Relaxed structures from a DFT study of Sn on C's site at the 90° Shockley partial in C (Fd-3m)

They can include metastable forms and reference structures, such as a clean host or a free molecule. Learned potentials proposed many of the starting structures, and made any amorphous part.

The defect in the dipole's cell (C575Sn, charge +1, net moment 1 μB), relaxed in r2SCAN:
576
Lattice="12.3639 -12.4029 0.0097 13.8274 12.4029 -0.0127 0 0 10.0687" pbc="T T T"
C 12.944 -10.572 0.011
C 14.349 -10.037 0.016
C 14.284 -8.492 0.011
C 11.371 -7.989 0.009
C 15.705 -7.96 0.008
C 11.346 -6.432 0.007
C 15.69 -6.435 0.006
C 12.802 -5.923 0.007
C 12.82 -4.377 0.007
C 17.144 -4.413 0.006
C 14.283 -3.874 0.005
C 18.591 -3.93 0.017
C 9.9 -3.833 0.004
C 18.622 -2.404 0.026
C 9.961 -2.282 0.007
C 14.348 -2.331 0.003
C 2.364 -1.815 0.015
C 11.476 -1.787 0.006
C 2.204 -0.248 0.032
C 11.626 -0.243 0.016
C 0.72 0.26 0.014
C 4.984 0.319 0.046
C 13.109 0.259 0.002
C 13.245 1.805 0.004
C 4.839 1.894 0.006
C 8.998 1.93 0.017
C 19.139 2.207 0.013
C 14.729 2.312 -0.001
C 10.429 2.377 0.006
C 19.238 3.827 0.018
C 10.485 3.902 0.005
C 14.807 3.858 0.001
C 11.931 4.394 0.003
C 16.29 4.366 0.001
C 7.639 5.946 -0.002
C 11.954 5.925 0.003
C 16.313 5.923 0
C 9.08 6.435 0.011
C 13.4 6.438 0
C 17.782 6.449 0.002
C 9.075 7.943 0.024
C 13.385 7.977 -0.002
C 17.765 8.014 -0.003
C 10.502 8.458 -0.002
C 14.823 8.503 -0.002
C 14.763 10.049 -0.003
C 20.07 -1.942 0.112
C 8.775 0.449 0.173
C 20.375 -0.461 0.401
C 7.275 0.46 0.842
C 21.916 -0.45 1.082
C 6.949 1.946 1.139
C 7.662 -3.805 1.233
C 7.675 -2.227 1.203
C 9.264 -1.736 1.249
C 18.037 -0.371 1.233
C 15.28 0.237 1.24
C 24.758 0.228 1.247
C 8.328 2.476 1.248
C 5.484 4.459 1.23
C 10.785 -10.606 1.266
C 12.195 -10.056 1.271
C 12.114 -8.506 1.269
C 16.429 -8.469 1.26
C 9.166 -7.958 1.268
C 13.549 -7.982 1.269
C 9.157 -6.407 1.264
C 13.527 -6.439 1.266
C 17.843 -6.439 1.254
C 19.285 -5.957 1.265
C 6.168 -5.914 1.27
C 10.616 -5.901 1.267
C 14.971 -5.927 1.265
C 19.29 -4.458 1.276
C 10.627 -4.351 1.266
C 14.988 -4.395 1.264
C 6.165 -4.334 1.259
C 20.721 -3.97 1.313
C 12.106 -3.853 1.267
C 16.435 -3.902 1.263
C 16.487 -2.372 1.26
C 3.132 -2.32 1.274
C 12.171 -2.31 1.267
C 17.925 -1.904 1.267
C 22.117 -1.945 1.262
C 4.591 -1.758 1.283
C 13.657 -1.808 1.262
C 13.79 -0.264 1.256
C 4.44 -0.197 1.343
C 9.516 -0.188 1.311
C 2.9 0.292 1.304
C 10.971 0.283 1.283
C 19.557 1.573 1.343
C 11.099 1.832 1.269
C 15.427 1.783 1.255
C 2.724 1.855 1.268
Sn 21.405 2.144 1.251
C 12.56 2.328 1.265
C 16.938 2.277 1.257
C 4.108 2.404 1.259
C 17.011 3.838 1.26
C 12.632 3.871 1.262
C 8.347 3.96 1.258
C 21.493 4.1 1.259
C 18.507 4.349 1.273
C 9.785 4.425 1.262
C 14.097 4.378 1.261
C 9.8 5.935 1.268
C 14.123 5.923 1.26
C 18.523 5.935 1.263
C 11.237 6.438 1.262
C 15.583 6.441 1.259
C 11.226 7.962 1.261
C 15.566 7.994 1.258
C 12.653 8.485 1.257
C 17.02 8.53 1.258
C 12.6 10.02 1.252
C 14.01 10.56 1.254
C 13.867 12.13 1.253
C 20.716 -2.473 1.351
C 19.442 0.092 1.457
C 7.372 -0.156 2.316
C 6.21 2.471 2.434
C 12.947 -10.571 2.533
C 14.35 -10.035 2.533
C 9.918 -8.517 2.533
C 14.284 -8.493 2.527
C 11.37 -7.99 2.528
C 15.705 -7.968 2.524
C 11.346 -6.434 2.526
C 15.688 -6.443 2.523
C 8.396 -5.901 2.526
C 12.802 -5.923 2.526
C 17.124 -5.94 2.518
C 12.82 -4.378 2.525
C 17.134 -4.432 2.523
C 8.398 -4.326 2.513
C 18.572 -3.968 2.528
C 14.282 -3.875 2.523
C 5.43 -3.808 2.525
C 9.894 -3.827 2.526
C 18.584 -2.486 2.538
C 22.831 -2.412 2.529
C 9.944 -2.272 2.531
C 14.347 -2.334 2.521
C 5.391 -2.215 2.515
C 2.356 -1.817 2.529
C 11.47 -1.783 2.532
C 15.806 -1.841 2.518
C 7.021 -1.694 2.451
C 15.923 -0.292 2.508
C 24.075 -0.323 2.496
C 2.198 -0.247 2.538
C 11.619 -0.242 2.546
C 17.369 0.172 2.483
C 22.584 0.161 2.515
C 0.724 0.26 2.523
C 13.113 0.26 2.531
C 13.248 1.806 2.524
C 4.814 1.943 2.525
C 8.966 1.879 2.516
C 14.732 2.311 2.521
C 10.414 2.354 2.524
C 19.233 3.823 2.546
C 10.476 3.891 2.521
C 14.809 3.859 2.519
C 6.205 3.967 2.472
C 11.927 4.388 2.521
C 16.292 4.366 2.521
C 20.742 4.429 2.54
C 7.634 4.455 2.509
C 11.952 5.921 2.52
C 16.316 5.927 2.518
C 7.639 5.953 2.52
C 9.082 6.436 2.53
C 13.398 6.436 2.519
C 17.789 6.455 2.521
C 9.078 7.94 2.545
C 13.384 7.976 2.516
C 17.776 8.031 2.515
C 10.501 8.464 2.524
C 14.821 8.501 2.516
C 14.759 10.047 2.513
C 11.864 10.53 2.511
C 6.901 -6.417 2.551
C 19.967 -1.954 2.647
C 8.823 0.32 2.553
C 17.588 1.739 2.567
C 19.121 2.211 2.603
C 23.871 2.316 2.551
C 5.034 0.447 2.697
C 22.556 1.657 2.742
C 19.625 -0.475 2.941
C 6.524 0.456 3.376
C 18.127 -0.458 3.618
C 6.853 1.934 3.67
C 10.81 -10.59 3.806
C 12.211 -10.052 3.801
C 12.119 -8.503 3.789
C 16.428 -8.463 3.787
C 9.167 -8.001 3.79
C 13.552 -7.98 3.787
C 9.14 -6.433 3.783
C 13.528 -6.439 3.785
C 17.845 -6.439 3.774
C 19.285 -5.951 3.787
C 6.169 -5.91 3.796
C 10.61 -5.917 3.784
C 14.97 -5.928 3.783
C 19.29 -4.45 3.796
C 10.623 -4.36 3.783
C 14.988 -4.398 3.782
C 6.164 -4.334 3.786
C 20.724 -3.963 3.819
C 12.105 -3.858 3.783
C 16.433 -3.907 3.781
C 7.657 -3.805 3.772
C 16.482 -2.384 3.78
C 3.123 -2.329 3.781
C 12.173 -2.313 3.785
C 7.667 -2.224 3.752
C 17.914 -1.94 3.77
C 22.09 -1.91 3.786
C 4.559 -1.759 3.779
C 13.659 -1.809 3.781
C 9.225 -1.736 3.809
C 21.956 -0.351 3.759
C 13.793 -0.264 3.785
C 4.292 -0.19 3.84
C 15.272 0.238 3.773
C 24.766 0.238 3.765
C 2.849 0.287 3.807
C 10.921 0.289 3.818
C 11.089 1.832 3.788
C 15.416 1.787 3.789
C 2.719 1.859 3.786
C 12.558 2.327 3.782
C 16.915 2.284 3.794
C 21.608 2.287 3.837
C 4.108 2.42 3.785
C 8.292 2.395 3.758
C 17.008 3.843 3.784
C 8.33 3.924 3.767
C 12.631 3.87 3.78
C 21.533 3.863 3.783
C 9.775 4.407 3.778
C 14.097 4.377 3.779
C 18.51 4.352 3.793
C 5.487 4.455 3.751
C 9.794 5.926 3.784
C 14.123 5.922 3.777
C 18.524 5.935 3.784
C 11.235 6.431 3.778
C 15.582 6.439 3.777
C 11.226 7.955 3.777
C 15.564 7.991 3.774
C 12.652 8.485 3.775
C 17.016 8.525 3.774
C 12.6 10.025 3.772
C 14.013 10.562 3.772
C 13.876 12.131 3.766
C 20.712 -2.461 3.853
C 9.369 -0.192 3.858
C 20.116 1.707 3.862
C 20.492 0.167 3.978
C 6.431 -0.175 4.83
C 9.92 -8.521 5.049
C 14.286 -8.491 5.046
C 11.371 -7.99 5.047
C 15.707 -7.959 5.043
C 6.917 -6.452 5.047
C 11.344 -6.437 5.043
C 15.691 -6.434 5.041
C 8.395 -5.92 5.039
C 12.802 -5.923 5.043
C 17.131 -5.929 5.036
C 12.819 -4.378 5.042
C 17.146 -4.411 5.041
C 8.401 -4.343 5.028
C 14.284 -3.873 5.041
C 5.399 -3.838 5.04
C 9.897 -3.839 5.04
C 22.828 -2.431 5.036
C 5.343 -2.286 5.029
C 9.959 -2.285 5.042
C 14.351 -2.33 5.039
C 11.475 -1.789 5.041
C 15.821 -1.837 5.033
C 6.798 -1.719 4.963
C 15.984 -0.294 5.004
C 24.098 -0.294 5.018
C 17.537 0.188 4.964
C 22.645 0.179 4.994
C 13.108 0.259 5.039
C 17.677 1.735 5.014
C 13.243 1.805 5.042
C 4.841 1.894 5.04
C 14.727 2.311 5.041
C 23.828 2.331 5.046
C 10.428 2.377 5.041
C 6.212 2.452 4.967
C 19.263 3.814 5.047
C 10.484 3.902 5.039
C 14.808 3.858 5.039
C 6.201 3.957 5
C 7.633 4.444 5.023
C 11.93 4.394 5.038
C 16.293 4.366 5.04
C 20.754 4.357 5.039
C 7.639 5.946 5.032
C 11.954 5.925 5.037
C 16.314 5.923 5.038
C 9.08 6.435 5.045
C 13.399 6.438 5.036
C 17.784 6.446 5.039
C 13.385 7.978 5.034
C 17.766 8.013 5.034
C 10.503 8.456 5.033
C 14.823 8.504 5.034
C 14.762 10.05 5.033
C 11.859 10.536 5.025
C 12.951 -10.569 5.055
C 14.354 -10.036 5.054
C 18.592 -3.928 5.053
C 18.627 -2.401 5.062
C 20.071 -1.94 5.149
C 2.364 -1.815 5.051
C 2.205 -0.247 5.068
C 11.625 -0.244 5.052
C 0.724 0.262 5.054
C 4.985 0.319 5.08
C 22.378 1.757 5.073
C 8.997 1.931 5.052
C 19.248 2.226 5.069
C 9.076 7.942 5.058
C 8.775 0.449 5.208
C 20.4 -0.462 5.441
C 7.275 0.46 5.877
C 21.899 -0.458 6.126
C 7.675 -2.228 6.237
C 6.949 1.946 6.173
C 10.769 -10.589 6.303
C 12.194 -10.051 6.306
C 12.118 -8.503 6.303
C 16.431 -8.468 6.295
C 9.152 -8.023 6.303
C 13.552 -7.98 6.303
C 9.131 -6.445 6.299
C 13.529 -6.438 6.301
C 17.844 -6.439 6.289
C 19.285 -5.957 6.299
C 6.177 -5.932 6.304
C 10.605 -5.923 6.302
C 14.973 -5.924 6.299
C 19.29 -4.459 6.311
C 10.619 -4.362 6.3
C 14.992 -4.391 6.299
C 6.168 -4.34 6.293
C 20.72 -3.972 6.347
C 12.103 -3.859 6.301
C 16.443 -3.895 6.298
C 7.662 -3.808 6.268
C 16.501 -2.358 6.295
C 3.133 -2.32 6.309
C 12.169 -2.313 6.302
C 22.116 -1.953 6.295
C 17.951 -1.884 6.303
C 4.591 -1.756 6.317
C 13.658 -1.809 6.297
C 9.263 -1.737 6.283
C 13.792 -0.264 6.29
C 18.091 -0.324 6.266
C 9.515 -0.188 6.346
C 15.287 0.238 6.274
C 24.752 0.241 6.283
C 2.903 0.293 6.338
C 10.97 0.283 6.317
C 11.097 1.832 6.303
C 15.435 1.782 6.289
C 2.73 1.856 6.302
C 21.537 2.222 6.302
C 12.557 2.328 6.3
C 16.966 2.274 6.29
C 4.112 2.405 6.293
C 8.328 2.476 6.283
C 17.025 3.835 6.294
C 21.495 3.822 6.294
C 12.631 3.871 6.297
C 8.347 3.96 6.292
C 18.524 4.339 6.307
C 9.784 4.425 6.297
C 14.096 4.379 6.296
C 5.485 4.46 6.265
C 9.8 5.935 6.302
C 14.123 5.924 6.294
C 18.53 5.926 6.298
C 11.237 6.437 6.296
C 15.583 6.441 6.294
C 11.226 7.961 6.295
C 15.566 7.994 6.292
C 12.651 8.488 6.292
C 17.02 8.529 6.293
C 12.595 10.028 6.286
C 14.007 10.563 6.289
C 13.865 12.134 6.288
C 20.716 -2.478 6.384
C 4.442 -0.196 6.377
C 19.894 1.693 6.367
C 19.546 0.153 6.499
C 7.372 -0.156 7.35
C 8.396 -4.333 7.544
C 5.391 -2.214 7.547
C 15.813 -1.836 7.55
C 7.021 -1.693 7.484
C 15.936 -0.288 7.535
C 24.049 -0.301 7.512
C 17.395 0.184 7.506
C 22.494 0.186 7.467
C 22.346 1.754 7.501
C 14.732 2.31 7.548
C 23.819 2.32 7.535
C 6.21 2.471 7.469
C 6.205 3.967 7.506
C 7.634 4.454 7.543
C 16.317 5.926 7.55
C 13.384 7.976 7.549
C 17.777 8.03 7.547
C 14.82 8.502 7.549
C 14.758 10.047 7.546
C 11.854 10.539 7.541
C 12.954 -10.569 7.557
C 14.355 -10.034 7.563
C 9.916 -8.526 7.556
C 14.287 -8.492 7.56
C 11.369 -7.993 7.559
C 15.707 -7.967 7.558
C 6.916 -6.454 7.559
C 11.343 -6.439 7.558
C 15.69 -6.441 7.557
C 8.393 -5.917 7.553
C 12.802 -5.924 7.559
C 17.125 -5.939 7.552
C 12.82 -4.379 7.558
C 17.136 -4.429 7.557
C 18.575 -3.965 7.561
C 14.284 -3.874 7.556
C 5.431 -3.808 7.554
C 9.892 -3.833 7.559
C 18.591 -2.481 7.57
C 22.828 -2.416 7.557
C 9.943 -2.275 7.564
C 14.35 -2.332 7.554
C 2.356 -1.817 7.562
C 11.469 -1.785 7.565
C 2.2 -0.247 7.57
C 11.619 -0.242 7.579
C 0.728 0.262 7.553
C 8.822 0.32 7.587
C 13.112 0.26 7.563
C 17.64 1.734 7.568
C 13.247 1.805 7.555
C 4.816 1.944 7.559
C 8.966 1.88 7.551
C 19.241 2.231 7.613
C 10.413 2.354 7.558
C 19.259 3.814 7.587
C 10.476 3.891 7.556
C 14.81 3.858 7.551
C 11.927 4.388 7.555
C 16.296 4.365 7.551
C 20.755 4.353 7.558
C 11.952 5.921 7.554
C 7.639 5.953 7.554
C 9.082 6.434 7.565
C 13.398 6.436 7.552
C 17.791 6.453 7.552
C 9.078 7.938 7.579
C 10.501 8.461 7.557
C 19.972 -1.952 7.68
C 5.035 0.447 7.732
C 19.644 -0.466 7.973
C 6.524 0.456 8.41
C 18.131 -0.454 8.646
C 6.853 1.934 8.705
C 10.812 -10.591 8.79
C 12.211 -10.053 8.806
C 12.12 -8.504 8.816
C 16.428 -8.463 8.822
C 9.167 -8.002 8.815
C 13.552 -7.98 8.819
C 9.14 -6.433 8.812
C 13.528 -6.439 8.817
C 17.845 -6.439 8.808
C 19.285 -5.951 8.821
C 6.169 -5.91 8.808
C 10.61 -5.917 8.816
C 14.971 -5.928 8.816
C 19.29 -4.45 8.83
C 10.623 -4.36 8.815
C 14.988 -4.397 8.816
C 6.164 -4.334 8.805
C 12.105 -3.858 8.816
C 16.434 -3.906 8.814
C 7.657 -3.805 8.801
C 16.484 -2.382 8.812
C 3.123 -2.329 8.814
C 12.173 -2.313 8.817
C 7.667 -2.224 8.784
C 17.917 -1.937 8.8
C 22.089 -1.912 8.806
C 4.559 -1.759 8.812
C 13.66 -1.809 8.813
C 9.225 -1.736 8.842
C 21.948 -0.355 8.755
C 13.794 -0.263 8.814
C 15.274 0.238 8.799
C 24.764 0.236 8.778
C 2.849 0.287 8.84
C 11.089 1.832 8.822
C 15.419 1.786 8.805
C 2.72 1.859 8.818
C 12.558 2.326 8.814
C 16.92 2.283 8.798
C 21.61 2.284 8.774
C 4.108 2.42 8.82
C 8.292 2.395 8.793
C 17.01 3.842 8.81
C 8.33 3.923 8.801
C 12.632 3.87 8.813
C 21.535 3.863 8.81
C 9.775 4.407 8.813
C 14.097 4.377 8.811
C 18.511 4.353 8.824
C 5.487 4.455 8.786
C 9.794 5.925 8.818
C 14.123 5.922 8.81
C 18.524 5.936 8.812
C 11.235 6.43 8.813
C 15.582 6.439 8.809
C 11.226 7.955 8.81
C 15.565 7.991 8.806
C 12.652 8.485 8.806
C 17.016 8.525 8.806
C 12.6 10.024 8.799
C 14.013 10.561 8.802
C 13.876 12.13 8.789
C 20.723 -3.964 8.853
C 20.712 -2.462 8.885
C 4.292 -0.19 8.874
C 9.37 -0.192 8.891
C 10.921 0.289 8.851
C 20.113 1.71 8.882
C 20.492 0.167 9.018
C 22.579 1.65 9.841
C 6.431 -0.175 9.864
C 10.054 -10.085 10.04
C 6.798 -1.72 9.996
C 15.974 -0.297 10.032
C 24.118 -0.323 10.034
C 22.693 0.14 9.958
C 17.511 0.177 9.992
C 17.63 1.735 10.019
C 6.211 2.451 10.001
C 6.2 3.957 10.035
C 9.921 -8.515 10.071
C 6.901 -6.414 10.054
C 8.398 -5.904 10.065
C 17.13 -5.93 10.069
C 8.403 -4.336 10.058
C 5.398 -3.839 10.07
C 22.83 -2.428 10.065
C 5.342 -2.286 10.061
C 15.815 -1.84 10.064
C 7.633 4.444 10.058
C 20.742 4.436 10.057
C 11.868 10.524 10.055
